Simulation summary

r2SCAN meta-GGA run on low-density amorphous structure of InGaZnO4 at 4.75 grams per cubic centimetre, O atom (bonded to 3 In and 1 Zn; 3.75 Å from the defect) at an O vacancy holding one H (charge +1; as H on metal; the missing O was bonded to 1 In, 1 Ga and 2 Zn; nearest metals Zn at 1.7 Å, Zn at 1.9 Å, Ga at 2.2 Å, In at 2.5 Å and Zn at 3.1 Å) (remark: such values missed their lab check; a learned potential made the glass; the sign means little, as η is near 1) finished: ¹⁷O C_Q = -2.77 MHz, electric field gradient asymmetry parameter = 0.96
HSE06 on r²SCAN geometries run on amorphous oxide with a metal composition of In:Ga:Zn = 2:1:1, O atom (bonded to 1 In, 1 Ga and 1 Zn; 3.88 Å from the defect) at an O vacancy holding one H (charge +1; as H on metal; the missing O was bonded to 2 In and 2 Zn; nearest metals Zn at 1.8 Å, Zn at 2.0 Å, In at 2.3 Å, In at 2.6 Å and Ga at 3.4 Å) (remark: such values missed their lab check; a learned potential made the glass; the sign means little, as η is near 1) finished: ¹⁷O C_Q = 4.43 MHz
LAK on r²SCAN geometries run on a-InGaO (In:Ga = 1:1), O atom (bonded to 1 In and 2 Ga; 3.62 Å from the defect) at an O vacancy holding one H (charge +1; as H on metal; the missing O was bonded to 1 In and 2 Ga; nearest metals Ga at 1.8 Å, In at 2.0 Å, Ga at 2.7 Å, Ga at 3.0 Å and In at 3.2 Å) (remark: such values missed their lab check; a learned potential made the glass) finished: ¹⁷O C_Q = 4.88 MHz
HSE06 on r²SCAN geometries run on a-GaZnO (Ga:Zn = 1:5), O atom (bonded to 4 Zn at 1.88 to 2.11 Å), quenched structure 2, no defects (remark: such values missed their lab check; a learned potential made the glass; the sign means little, as η is near 1) finished: ¹⁷O C_Q = 2.03 MHz
LAK on r²SCAN geometries run on amorphous oxide with a metal composition of In:Ga:Zn = 3:1:2, O atom (bonded to 2 In, 1 Ga and 1 Zn; 3.90 Å from the defect) at an O vacancy (charge +2; the missing O was bonded to 2 In and 1 Ga; nearest metals Ga at 2.4 Å, In at 2.6 Å, Ga at 3.2 Å, In at 3.3 Å and Zn at 3.4 Å) (remark: such values missed their lab check; a learned potential made the glass) finished: ¹⁷O C_Q = 3.07 MHz
r²SCAN with semicore states run on amorphous oxide with a metal composition of In:Ga:Zn = 1:1:2, O atom (bonded to 1 In and 2 Zn at 1.82 to 2.05 Å), quenched structure 4, no defects (remark: such values missed their lab check; a learned potential made the glass) finished: ¹⁷O C_Q = 5.08 MHz
r2SCAN meta-GGA run on a-GaZnO (Ga:Zn = 1:2), O atom (bonded to 1 Ga and 3 Zn; to 1 Ga and 2 Zn without the defect; 3.17 Å from the defect) at an O vacancy holding one H (charge -1; as H on metal; the missing O was bonded to 2 Ga and 2 Zn; nearest metals Ga at 1.8 Å, Zn at 2.6 Å, Zn at 2.8 Å, Zn at 3.3 Å and Zn at 3.4 Å) (remark: such values missed their lab check; a learned potential made the glass; metals trap two of the electrons, and in HSE06 such forms are almost never as stable as charge +1; includes a lasting rearrangement of the glass) finished: ¹⁷O C_Q = 3.14 MHz, electric field gradient asymmetry parameter = 0.76